First-principles data

formula	space group	case	method	E_f [eV]
Ge1 Si3 Ti4	No. 69	neutral missing Ge atom (VGe), 32-atom supercell, referenced to the pure elements	PET-OMat-S (machine-learned potential)	1.79